Within transition-state theory on r²SCAN+rVV10, the reaction Si-Si + NH3 → Si-NH2 + H-Si of one molecule with one Si-Si bond in hydrogenated amorphous silicon, with 10% H (modelled as H12Si108) (at one 2.49 Å bond picked for a low transition state, with the attacked Si bonded to 4 Si, and the leaving Si to 4 Si at angles of 82°, 111° and 132° to the bond) (remark: not checked against measurements; a learned potential made the glass; some cells of the glass have a lower form; may be several orders of magnitude too high; the highest of 2 saddles; no tunnelling or back reaction) is found to have a log10 of the reaction rate per bond in s⁻¹ at 25 °C, in equilibrium with the gas at 1 bar of -2.6.
Within r²SCAN+rVV10, fluorinated ZrO2(-111) (monoclinic, rearranged, with F) + 0.8 adsorbed HF per nm² (surface unit cell of 1.33 nm²) (remark: a rebuilt layer, which a real surface needn't reach) is found to have a Q_Bader (mean) of added F bound to 2 Zr of -0.75 e and an average F-Zr distance for added F with 2 bonded Zr neighbors of 2.132 Å.
The Al_Si–O_Ni pair with O off-center in NiSi (Pnma) (MnP prototype, 96 atoms in the defect-free supercell) was studied in DFT (r2SCAN) (remark: not checked against measurements; may include binding to the vacancy beside O; only an order of magnitude, with no vibrational entropy), where its log₁₀ K_pair at 100 °C (dilute-limit equilibrium ratio of pair concentration to the product of isolated-solute concentrations, all per host atom) equals 9.7 and its log₁₀ K_pair at 400 °C (dilute-limit equilibrium ratio of pair concentration to the product of isolated-solute concentrations, all per host atom) equals 5.6.
Within PBEsol on HSE06 geometries, Si on Al's site in α-Al2O3 (R-3c) (charge 0, spin 1/2, about C3 symmetry, nucleus: Si with 3 O at 1.73 Å, part of the defect and with the most spin) (remark: this charge is never the stable one) is found to have a Voronoi atomic spin population ρ of 0.459 electrons.
Within LC-ωPBE-D3(BJ)/SMD//B3LYP-D4 with no outer waters, the aqueous conversion of [BiF(OH)(H2O)3]⁺ (distorted square pyramidal, singlet) to [BiF(OH)(H2O)4]⁺ (pentagonal pyramidal, singlet) (equation balanced using liquid H2O) (remark: not checked against measurements) is found to have a ΔG°(25 °C) of 8.9 kJ mol⁻¹.
rutile-structured TiO2 with Ti-site co-substitution of 1 Sc and 1 Ta per 8-f.u. supercell (minimum-energy configuration among those examined, no residual stress, sp. gr. P1, rutile parent-cell axes (a ≤ b)) was studied in DFT (PBEsol) (remark: the same calculation in PBEsol on the r2SCAN+rVV10 structure missed its lab check; functionals give different space groups), where its a-axis high-frequency permittivity ε∞ equals 6.53, its ion-clamped dielectric constant along b equals 6.53 and its high-frequency relative permittivity parallel to the c axis equals 7.61.
The C_Si–H_i pair in 4H-SiC (P63mc) (at a cubic (k) Si lattice site, total spin moment 1 μB in the 0 charge state and 0 μB in the -1 charge state) was studied in hybrid DFT (HSE06) (remark: such values missed their lab check), where its luminescence band width at 0 K for capture of a hole by the defect with charge -1 equals 0.37 eV.
The etch step CH3F(g) → CH3 (on 1 O) + F (on 1 Ti) (CH3F breaking its C-F bond) on bare rutile TiO2(110) (1.15 nm² cell) was studied in HSE06-D3(BJ)//r²SCAN+rVV10 (remark: not checked against measurements; sensitive to the slab's thickness), where its reactant adsorption energy before reaction (negative means binding) equals -0.67 eV and its ΔE from the separated reactants to the product equals -1.80 eV.
Within DFT (PBEsol), the band of the N-C stretch of CH2 bonded to C and N (mixed with the N-C stretch of CH3 bonded to N; skeletal bend at Hf bonded to Ge and three N; one mode per cell) at the reacting site after the step Ge-H* + Hf(NEtMe)4 → Ge-Hf(NEtMe)3* + HNEtMe on 2×1-reconstructed (100) face of germanium with one hydrogen atom chemisorbed on every dimer atom (1.3 nm² supercell) (remark: not checked against measurements; the product may have lower forms; rough, from few k-points) is found to have an in-plane infrared intensity Ix + Iy per cell of 20 km/mol.
Within r²SCAN+rVV10, a Ga atom (bonded to C) of gaseous methylgallium (GaMe) (isolated, in vacuum) is found to have a gallium–carbon bond length of 2.02 Å.
the aqueous cleavage of the Si-N bond of Si(OH)3-NHSi(OH)3 (a cluster model of silicon nitride) by OH⁻ (3 further explicit waters, etchant at 1 mol/L, associative path) was studied in ωB97M-V/SMD//B3LYP-D4 (remark: this method missed its lab check), where its electronic energy of the post-reactive complex measured from the reactants at infinite separation equals -145.0 kJ mol⁻¹.
Within transition-state theory on ωB97M-V//PBE0-D3(BJ), the gas-phase reaction InH2(SMe) → InH + MeSH (remark: not checked against measurements) is found to have a log10 of the HPL rate constant k∞ in s⁻¹ at 200 °C of -8.6, a log10 of the HPL rate constant k∞ in s⁻¹ at 300 °C of -4.8 and a log10 of the HPL rate constant k∞ in s⁻¹ at 400 °C of -2.1.
F on O's site next to a vacancy of O in HfO2 (Pca21) (in its lowest form at each charge) was studied in hybrid DFT (HSE06) (remark: not checked against measurements), where its ΔEf (q = -1, EF = E_VBM) at a hydrostatic volume change ΔV/V0 = -1.5% equals 22 meV, its ΔEf (q = -1, EF = E_VBM) at a hydrostatic volume change ΔV/V0 = +1.5% equals -24 meV, its E_form(ε_biax = -2%) − E_form(ε_biax = 0), (001) plane, q = -1, EF = EV equals -66 meV, its E_form(ε_biax = +2%) − E_form(ε_biax = 0), (001) plane, q = -1, EF = EV equals -26 meV, its strain-induced shift in formation energy for charge state q = -1 with EF at the valence band maximum, uniaxial stress along [100], ε = -1% equals -28 meV and its strain-induced shift in formation energy for charge state q = -1 with EF at the valence band maximum, uniaxial stress along [100], ε = +1% equals 20 meV.
Al(iPr-amd)I2* → AlI2* + iPr-amd* on Al/Co-terminated CoAl(110) (iPr-amd: N,N'-diisopropylacetamidinate) was studied in harmonic transition-state theory on r²SCAN+rVV10//rev-vdW-DF2 (remark: the same calculation in rev-vdW-DF2 missed its lab check on barriers; a bond is so stretched that an adsorbate may be little more than its pieces; only an estimate, as no saddle converged; the slab's lower magnetic state isn't used; further bonds break past the saddle), where its base-10 logarithm of the per-site reverse rate constant in s⁻¹ at 300 °C and unit coverages equals -12.8.
Within HSE06-D3//r²SCAN+rVV10, SiHCl3 on clean Si0.5Ge0.5(100)-p(2×2) with buckled dimers (molecularly adsorbed at 0.82 per nm²) (remark: the same calculation in r2SCAN+rVV10 missed its lab check; one random arrangement of the alloy; at best metastable, as a reacted form is lower in r2SCAN+rVV10) is found to have an adsorption energy E_ads (negative = exothermic) of -0.67 eV.
Ni2YGe2 (I4/mmm) (r2SCAN lattice parameters and atomic positions) was studied in r²SCAN + Boltzmann transport with a constant relaxation time (remark: this method missed its lab check on Hall coefficients for a constant mean free path), where its ordinary low-field Hall coefficient RH for B ∥ a at 295 K (negative for electrons) equals 2.09 ×10⁻¹⁰ m³/C, its normal Hall coefficient at 295 K in a weak magnetic field parallel to c (negative for n-type conduction) equals -1.20 ×10⁻¹⁰ m³/C and its direction-averaged initial slope dρ_H/dB of the ordinary Hall resistivity at 295 K (negative if electron-like) equals 0.993 ×10⁻¹⁰ m³/C.